PBEsol ΔSCF on HSE06 geometries run on o-Hf0.5Zr0.5O2(100)/a-SiO2 heterostructure, O atom (bonded to 1 Si at 1.64 Å, 1 Hf at 2.16 Å and 1 Zr at 2.20 Å; 3.1 Å from the defect's centre; 0.1 Å into the orthorhombic Hf0.5Zr0.5O2 from the interface) at an O vacancy with added 2 H (charge +2; at the interface) in a stack (remark: atoms' shifts narrowly missed their lab check; one small model of the interface; the alloy is an ordered stand-in) finished: O 1s core-level binding-energy shift relative to the mean line inside the defect-free orthorhombic Hf0.5Zr0.5O2 = 1.11 eV, O 1s shift, initial-state part, relative to the mean line inside the defect-free orthorhombic Hf0.5Zr0.5O2 = 0.50 eV, final-state contribution to the O 1s core-level shift relative to the average line inside defect-free orthorhombic Hf0.5Zr0.5O2 = 0.61 eV
r2SCAN ΔSCF run on a-GaZnO (Ga:Zn = 2:1), O atom (neighbours Ga at 1.81 Å (which has 4 O), Zn at 1.93 Å (4 O), Ga at 1.93 Å (5 O); 3.43 Å from the defect) at an O vacancy (charge +2; the missing O was bonded to 2 Ga and 1 Zn; nearest metals Ga at 1.9 Å, Ga at 2.0 Å, Zn at 2.0 Å, Zn at 3.2 Å and Ga at 3.3 Å) (remark: not checked against measurements; a learned potential made the glass; includes a lasting rearrangement of the glass; without the cell's charged background, about 0.2 eV higher per unit of positive charge) finished: ΔBE(O 1s) relative to the O mean in the defect-free film = -0.46 eV